Computed values

Mg at the Σ11 (332)[1-10] symmetric tilt grain boundary of fcc Cu, substituting for Cu 3.6 Å from the boundary plane, one solute atom per 1.20 nm² | DFT-r2SCAN (remark: this method missed its lab check) | segregation energy from a substitutional site in bulk Cu (negative if bound): -0.23 eV